β-SiC, O substituting for C (OC), q = +1, S = 1/2, n_def = 1 × 10²⁰ cm⁻³, no scattering by free electrons or holes by HSE06 (partly with r2SCAN force constants) + T-matrix and Boltzmann transport (remark: the same calculation in r2SCAN missed its lab check on dopants that give free carriers; the defect's scattering is probably a little low; leaves out scattering by the defect's spin or reorientation) -> phonon heat conductivity at a temperature of 200 K 388 W m⁻¹ K⁻¹, phonon heat conductivity at a temperature of 400 K 219 W m⁻¹ K⁻¹, phonon heat conductivity at a temperature of 600 K 153 W m⁻¹ K⁻¹